Ti-Au-Cu compound TiAuCu2 [Fm-3m, No. 225] by RPA@r²SCAN (remark: doubtful: the cell and its end members may not have kept one structure) => formation energy referenced to the P4/mmm phases of AuCu and TiCu -144.0 meV/atom